Relaxed structures from a DFT study of W on Si's site at the C core of the Lomer edge dislocation in SiC (F-43m)

They can include metastable forms and reference structures, such as a clean host or a free molecule. Learned potentials proposed many of the starting structures, and made any amorphous part.

The defect in the dipole's cell (C280Si279W, net moment 1.9 μB), relaxed in r2SCAN:
560
Lattice="15.3561 -15.482 -1.5404 15.3562 15.482 1.5401 0 0 12.3218" pbc="T T T"
Si 15.32 -13.818 0.001
C 16.966 -12.723 0.001
C 13.926 -12.635 0.001
Si 15.753 -9.391 0.001
Si 18.83 -9.443 0.001
Si 12.746 -9.304 0
Si 9.731 -9.198 0
C 20.432 -8.356 0.001
C 14.282 -8.257 0
C 17.316 -8.303 0.001
C 8.189 -8.193 0
C 11.272 -8.204 0
Si 6.648 -5.157 0
Si 9.726 -5.156 0
Si 12.736 -5.066 0
Si 15.734 -4.985 0
Si 18.819 -4.952 0.001
Si 21.96 -4.891 0
Si 25.117 -4.891 0
C 8.186 -4.174 0
C 5.176 -4.056 0
C 11.197 -4.056 0
C 14.166 -3.904 0
C 17.216 -3.86 0
C 20.337 -3.796 0
C 26.745 -3.797 -0.001
C 23.538 -3.7 0
Si 7.037 -1.036 0
Si 9.337 -1.035 0
Si 4.174 -0.675 0
Si 12.2 -0.674 0
Si 1.12 -0.582 0.001
Si 15.25 -0.581 0
Si 18.347 -0.519 0.001
Si 28.723 -0.518 0.001
Si 21.511 -0.387 -0.009
Si 25.521 -0.417 -0.031
C 15.056 -14.902 1.54
Si 17.126 -11.629 1.542
C 18.759 -10.561 1.541
C 15.669 -10.484 1.542
Si 8.187 -7.177 1.541
Si 11.274 -7.179 1.541
Si 14.292 -7.188 1.542
Si 17.327 -7.191 1.541
Si 20.434 -7.207 1.541
Si 23.541 -7.213 1.54
C 6.64 -6.174 1.54
C 9.734 -6.173 1.54
C 12.779 -6.115 1.541
C 15.79 -6.079 1.541
C 18.867 -6.077 1.541
C 21.987 -6.042 1.541
Si 8.187 -3.17 1.54
Si 5.248 -3.013 1.54
Si 11.125 -3.012 1.54
Si 14.042 -2.818 1.54
Si 17.094 -2.759 1.541
Si 20.245 -2.674 1.541
Si 26.829 -2.679 1.54
Si 23.521 -2.551 1.541
C 6.769 -2.046 1.54
C 9.602 -2.046 1.54
C 3.925 -1.757 1.541
C 12.447 -1.756 1.54
C 15.466 -1.669 1.54
C 18.558 -1.614 1.541
C 28.518 -1.61 1.54
C 21.76 -1.484 1.541
C 25.302 -1.489 1.541
Si 6.234 1.436 1.54
Si 10.145 1.435 1.54
Si 3.047 1.599 1.541
Si 13.332 1.598 1.539
Si 16.424 1.661 1.54
Si 19.448 1.753 1.54
Si 27.686 1.774 1.54
W 24.952 1.912 1.539
Si 22.269 2.046 1.541
C 8.185 2.408 1.54
C 4.777 2.655 1.541
C 11.599 2.655 1.539
C 14.77 2.757 1.539
C 17.831 2.829 1.54
C 20.736 3.043 1.54
C 26.467 3.161 1.54
C 23.602 3.322 1.541
Si 6.622 5.941 1.541
Si 9.753 5.94 1.54
Si 12.903 6.035 1.539
Si 15.985 6.082 1.54
Si 18.995 6.16 1.54
Si 22.007 6.275 1.541
C 8.187 7.106 1.54
C 11.299 7.125 1.54
C 14.419 7.175 1.54
C 17.457 7.216 1.54
C 20.465 7.271 1.541
Si 18.995 10.412 1.54
Si 12.909 10.525 1.54
Si 15.997 10.492 1.54
C 14.513 11.622 1.541
C 17.564 11.577 1.541
Si 14.084 -11.549 1.55
C 12.697 -10.348 1.554
Si 15.313 -13.818 3.082
C 16.965 -12.724 3.081
C 13.914 -12.648 3.081
Si 15.752 -9.39 3.084
Si 18.829 -9.443 3.082
Si 12.748 -9.3 3.092
Si 9.729 -9.194 3.089
C 20.431 -8.356 3.081
C 14.284 -8.254 3.086
C 17.316 -8.303 3.082
C 8.186 -8.19 3.082
C 11.272 -8.201 3.083
Si 6.647 -5.157 3.08
Si 9.726 -5.156 3.081
Si 12.736 -5.066 3.081
Si 15.734 -4.985 3.082
Si 18.819 -4.952 3.082
Si 21.96 -4.891 3.082
Si 25.116 -4.891 3.081
C 8.186 -4.174 3.08
C 5.176 -4.056 3.08
C 11.197 -4.056 3.08
C 14.166 -3.904 3.081
C 17.216 -3.86 3.081
C 20.337 -3.796 3.082
C 26.745 -3.797 3.081
C 23.538 -3.701 3.082
Si 7.037 -1.036 3.08
Si 9.337 -1.036 3.08
Si 4.174 -0.675 3.081
Si 12.2 -0.674 3.08
Si 1.119 -0.582 3.081
Si 15.25 -0.581 3.08
Si 18.347 -0.519 3.08
Si 28.724 -0.518 3.079
Si 21.513 -0.387 3.091
Si 25.521 -0.416 3.113
C 5.893 0.377 3.081
C 10.48 0.377 3.08
C 2.792 0.516 3.081
C 13.579 0.516 3.079
C 16.666 0.576 3.08
C 19.756 0.67 3.08
C 27.307 0.687 3.078
C 22.694 1.042 3.107
Si 8.187 3.576 3.08
Si 4.908 3.761 3.081
Si 11.469 3.76 3.079
Si 14.61 3.849 3.08
Si 17.66 3.915 3.08
Si 20.615 4.098 3.085
Si 26.502 4.145 3.114
Si 23.556 4.292 3.107
C 6.595 4.78 3.081
C 9.778 4.779 3.08
C 12.973 4.919 3.079
C 16.071 4.991 3.079
C 19.061 5.104 3.079
C 22.023 5.264 3.08
C 25.078 5.279 3.086
Si 11.295 8.273 3.08
Si 14.406 8.286 3.08
Si 17.443 8.285 3.08
Si 20.459 8.296 3.08
C 9.741 9.441 3.08
C 12.863 9.403 3.08
C 15.943 9.399 3.08
C 18.953 9.364 3.08
Si 14.631 12.723 3.081
Si 17.687 12.662 3.08
C 16.26 13.813 3.081
C 24.277 0.978 3.204
C 15.064 -14.905 4.621
Si 14.076 -11.559 4.623
Si 17.124 -11.63 4.622
C 18.758 -10.562 4.621
C 15.664 -10.487 4.622
C 12.678 -10.369 4.622
Si 8.186 -7.176 4.622
Si 11.273 -7.177 4.623
Si 14.292 -7.186 4.624
Si 17.327 -7.191 4.622
Si 20.434 -7.207 4.622
Si 23.542 -7.213 4.621
C 6.638 -6.173 4.621
C 9.733 -6.172 4.621
C 12.779 -6.113 4.622
C 15.791 -6.078 4.623
C 18.867 -6.077 4.622
C 21.987 -6.042 4.622
Si 8.187 -3.17 4.62
Si 5.249 -3.013 4.621
Si 11.125 -3.011 4.62
Si 14.043 -2.818 4.621
Si 17.096 -2.757 4.621
Si 20.249 -2.675 4.625
Si 26.836 -2.685 4.628
Si 23.53 -2.554 4.626
C 6.77 -2.046 4.621
C 9.603 -2.046 4.62
C 3.926 -1.757 4.621
C 12.447 -1.756 4.62
C 15.467 -1.669 4.62
C 18.562 -1.613 4.621
C 28.522 -1.611 4.62
C 21.768 -1.492 4.626
C 25.319 -1.51 4.642
Si 6.234 1.436 4.621
Si 10.144 1.435 4.62
Si 3.047 1.599 4.622
Si 13.329 1.597 4.62
Si 16.415 1.66 4.621
Si 19.432 1.755 4.623
Si 27.651 1.763 4.628
Si 22.243 2.082 4.637
C 8.185 2.408 4.62
C 4.777 2.654 4.621
C 11.597 2.655 4.619
C 14.764 2.757 4.62
C 17.816 2.829 4.62
C 20.698 3.047 4.624
C 26.383 3.05 4.623
C 23.542 3.313 4.63
Si 6.622 5.941 4.621
Si 9.752 5.94 4.62
Si 12.903 6.035 4.62
Si 15.983 6.082 4.62
Si 18.994 6.161 4.62
Si 22.003 6.277 4.623
C 8.187 7.106 4.621
C 11.299 7.125 4.62
C 14.418 7.175 4.62
C 17.456 7.216 4.619
C 20.462 7.273 4.619
Si 18.995 10.412 4.62
Si 12.909 10.525 4.62
Si 15.997 10.492 4.62
C 14.512 11.622 4.62
C 17.564 11.577 4.62
Si 24.831 2.082 4.665
Si 15.315 -13.819 6.161
C 13.915 -12.65 6.161
C 16.966 -12.724 6.161
Si 15.749 -9.393 6.161
Si 18.828 -9.444 6.162
Si 12.739 -9.311 6.161
Si 9.728 -9.2 6.161
C 20.43 -8.357 6.161
C 14.277 -8.26 6.161
C 17.313 -8.305 6.162
C 8.186 -8.192 6.161
C 11.269 -8.203 6.161
Si 6.647 -5.157 6.161
Si 9.726 -5.154 6.161
Si 12.736 -5.064 6.161
Si 15.735 -4.983 6.161
Si 18.82 -4.952 6.163
Si 21.962 -4.892 6.163
Si 25.119 -4.893 6.162
C 8.186 -4.173 6.161
C 5.176 -4.056 6.161
C 11.197 -4.054 6.161
C 14.166 -3.903 6.161
C 17.218 -3.859 6.161
C 20.339 -3.798 6.163
C 26.75 -3.803 6.164
C 23.54 -3.704 6.164
Si 7.037 -1.036 6.161
Si 9.338 -1.036 6.161
Si 4.176 -0.675 6.161
Si 12.2 -0.674 6.161
Si 1.124 -0.582 6.162
Si 15.252 -0.582 6.161
Si 18.355 -0.519 6.162
Si 28.732 -0.518 6.162
Si 21.546 -0.376 6.164
Si 25.539 -0.378 6.17
C 5.894 0.377 6.161
C 10.48 0.377 6.16
C 2.796 0.516 6.162
C 13.58 0.516 6.16
C 16.668 0.576 6.16
C 19.764 0.671 6.161
C 27.325 0.674 6.162
C 22.729 1.059 6.167
C 24.361 1.057 6.183
Si 8.187 3.576 6.161
Si 4.907 3.761 6.162
Si 11.468 3.761 6.16
Si 14.607 3.85 6.16
Si 17.655 3.917 6.161
Si 20.604 4.1 6.164
Si 26.48 4.108 6.167
Si 23.541 4.291 6.168
C 6.594 4.78 6.161
C 9.778 4.779 6.16
C 12.971 4.92 6.16
C 16.067 4.992 6.16
C 19.053 5.108 6.161
C 22.012 5.269 6.162
C 25.072 5.272 6.162
Si 11.295 8.273 6.16
Si 14.405 8.286 6.16
Si 17.443 8.286 6.16
Si 20.457 8.297 6.161
C 9.741 9.44 6.161
C 12.863 9.403 6.16
C 15.942 9.399 6.16
C 18.952 9.364 6.16
Si 14.633 12.723 6.16
Si 17.688 12.662 6.161
C 16.263 13.813 6.161
C 15.064 -14.905 7.702
Si 14.076 -11.559 7.7
Si 17.123 -11.63 7.701
C 18.758 -10.562 7.702
C 15.663 -10.487 7.702
C 12.678 -10.369 7.7
Si 8.186 -7.176 7.7
Si 11.273 -7.177 7.699
Si 14.292 -7.186 7.699
Si 17.326 -7.191 7.701
Si 20.434 -7.207 7.702
Si 23.542 -7.214 7.701
C 6.638 -6.173 7.701
C 9.733 -6.172 7.701
C 12.779 -6.113 7.7
C 15.791 -6.078 7.7
C 18.867 -6.078 7.702
C 21.987 -6.044 7.702
Si 8.187 -3.17 7.701
Si 5.249 -3.013 7.702
Si 11.126 -3.011 7.701
Si 14.043 -2.818 7.701
Si 17.097 -2.757 7.702
Si 20.252 -2.672 7.702
Si 26.833 -2.677 7.701
Si 23.537 -2.547 7.702
C 6.77 -2.046 7.701
C 9.603 -2.046 7.701
C 3.927 -1.757 7.702
C 12.447 -1.756 7.701
C 15.468 -1.669 7.701
C 18.563 -1.613 7.702
C 28.526 -1.613 7.701
C 21.773 -1.487 7.702
C 25.317 -1.492 7.701
Si 6.235 1.436 7.701
Si 10.144 1.435 7.701
Si 3.047 1.599 7.702
Si 13.329 1.597 7.7
Si 16.417 1.66 7.701
Si 19.435 1.755 7.701
Si 27.652 1.76 7.701
Si 22.253 2.082 7.702
Si 24.834 2.085 7.701
C 8.185 2.408 7.701
C 4.777 2.654 7.702
C 11.597 2.655 7.7
C 14.764 2.757 7.7
C 17.816 2.829 7.7
C 20.701 3.046 7.702
C 26.386 3.049 7.701
C 23.544 3.32 7.702
Si 6.621 5.941 7.702
Si 9.752 5.939 7.701
Si 12.902 6.035 7.7
Si 15.982 6.083 7.7
Si 18.99 6.163 7.701
Si 22 6.278 7.702
C 8.186 7.105 7.701
C 11.298 7.125 7.7
C 14.417 7.175 7.7
C 17.453 7.218 7.701
C 20.459 7.275 7.701
Si 18.995 10.411 7.701
Si 12.911 10.523 7.702
Si 15.998 10.492 7.701
C 14.514 11.622 7.701
C 17.565 11.577 7.701
Si 15.313 -13.818 9.24
C 16.965 -12.724 9.242
C 13.914 -12.648 9.242
Si 15.752 -9.391 9.239
Si 18.829 -9.443 9.242
Si 12.748 -9.3 9.23
Si 9.729 -9.194 9.234
C 20.431 -8.357 9.242
C 14.284 -8.254 9.237
C 17.315 -8.304 9.241
C 8.187 -8.19 9.24
C 11.272 -8.201 9.239
Si 6.648 -5.157 9.242
Si 9.726 -5.156 9.241
Si 12.737 -5.066 9.241
Si 15.734 -4.985 9.241
Si 18.82 -4.953 9.241
Si 21.962 -4.892 9.241
Si 25.119 -4.893 9.24
C 8.186 -4.174 9.242
C 5.176 -4.056 9.242
C 11.197 -4.056 9.241
C 14.166 -3.904 9.241
C 17.217 -3.86 9.241
C 20.338 -3.798 9.241
C 26.75 -3.803 9.238
C 23.54 -3.704 9.24
Si 7.037 -1.036 9.242
Si 9.338 -1.036 9.241
Si 4.176 -0.675 9.242
Si 12.2 -0.674 9.241
Si 1.124 -0.582 9.242
Si 15.252 -0.582 9.241
Si 18.354 -0.518 9.241
Si 28.733 -0.517 9.241
Si 21.547 -0.376 9.24
Si 25.539 -0.378 9.232
C 5.894 0.377 9.242
C 10.48 0.377 9.241
C 2.795 0.516 9.242
C 13.58 0.516 9.24
C 16.668 0.576 9.241
C 19.764 0.671 9.241
C 27.325 0.674 9.241
C 22.729 1.059 9.237
C 24.362 1.057 9.22
Si 8.187 3.576 9.241
Si 4.907 3.761 9.242
Si 11.468 3.761 9.24
Si 14.607 3.85 9.24
Si 17.654 3.917 9.24
Si 20.604 4.1 9.239
Si 26.479 4.108 9.235
Si 23.541 4.29 9.236
C 6.594 4.78 9.242
C 9.778 4.779 9.241
C 12.972 4.92 9.24
C 16.067 4.992 9.24
C 19.053 5.108 9.241
C 22.012 5.269 9.242
C 25.072 5.272 9.241
Si 11.296 8.272 9.241
Si 14.406 8.285 9.241
Si 17.443 8.286 9.242
Si 20.458 8.297 9.242
C 9.742 9.439 9.241
C 12.865 9.4 9.241
C 15.942 9.399 9.242
C 18.953 9.364 9.242
Si 14.635 12.722 9.242
Si 17.689 12.661 9.242
C 16.264 13.813 9.242
Si 24.83 2.081 10.737
C 15.056 -14.902 10.784
Si 17.126 -11.629 10.781
Si 14.083 -11.549 10.773
C 18.759 -10.562 10.782
C 15.669 -10.484 10.781
C 12.697 -10.348 10.768
Si 8.187 -7.177 10.782
Si 11.274 -7.18 10.781
Si 14.292 -7.188 10.78
Si 17.327 -7.191 10.782
Si 20.434 -7.207 10.782
Si 23.542 -7.213 10.782
C 6.64 -6.174 10.782
C 9.734 -6.173 10.782
C 12.779 -6.115 10.781
C 15.791 -6.079 10.782
C 18.868 -6.077 10.782
C 21.987 -6.042 10.782
Si 8.187 -3.171 10.782
Si 5.249 -3.013 10.782
Si 11.126 -3.012 10.782
Si 14.043 -2.818 10.782
Si 17.096 -2.758 10.782
Si 20.249 -2.675 10.78
Si 26.836 -2.685 10.775
Si 23.53 -2.554 10.777
C 6.77 -2.046 10.782
C 9.603 -2.046 10.782
C 3.926 -1.757 10.782
C 12.447 -1.756 10.781
C 15.467 -1.669 10.782
C 18.561 -1.613 10.782
C 28.521 -1.611 10.783
C 21.767 -1.492 10.778
C 25.318 -1.51 10.761
Si 6.234 1.436 10.782
Si 10.144 1.435 10.781
Si 3.047 1.599 10.782
Si 13.329 1.598 10.781
Si 16.415 1.661 10.781
Si 19.431 1.755 10.78
Si 27.651 1.763 10.775
Si 22.242 2.082 10.767
C 8.185 2.408 10.782
C 4.776 2.654 10.782
C 11.597 2.655 10.78
C 14.764 2.757 10.78
C 17.815 2.829 10.78
C 20.697 3.047 10.779
C 26.383 3.05 10.779
C 23.542 3.312 10.774
Si 6.622 5.941 10.782
Si 9.752 5.939 10.781
Si 12.903 6.035 10.781
Si 15.983 6.082 10.781
Si 18.994 6.161 10.782
Si 22.003 6.278 10.78
C 8.187 7.105 10.782
C 11.299 7.125 10.781
C 14.419 7.175 10.781
C 17.456 7.216 10.782
C 20.462 7.274 10.783
Si 18.995 10.412 10.782
Si 12.911 10.523 10.78
Si 15.998 10.492 10.782
C 14.514 11.622 10.782
C 17.565 11.577 10.782
C 24.276 0.977 12.198
C 5.893 0.377 12.322
C 10.48 0.377 12.321
C 2.792 0.516 12.323
C 13.579 0.516 12.321
C 16.666 0.576 12.321
C 19.756 0.67 12.321
C 27.306 0.687 12.325
C 22.693 1.042 12.298
Si 8.187 3.576 12.322
Si 4.907 3.761 12.322
Si 11.469 3.761 12.321
Si 14.61 3.849 12.321
Si 17.66 3.916 12.321
Si 20.615 4.098 12.318
Si 26.502 4.145 12.288
Si 23.556 4.292 12.296
C 6.595 4.78 12.322
C 9.779 4.779 12.321
C 12.973 4.919 12.321
C 16.071 4.991 12.321
C 19.061 5.104 12.323
C 22.023 5.264 12.323
C 25.078 5.279 12.317
Si 11.295 8.273 12.322
Si 14.406 8.286 12.321
Si 17.444 8.285 12.322
Si 20.459 8.296 12.323
C 9.742 9.44 12.322
C 12.864 9.403 12.322
C 15.943 9.399 12.322
C 18.954 9.364 12.323
Si 14.633 12.723 12.323
Si 17.688 12.662 12.322
C 16.262 13.813 12.323
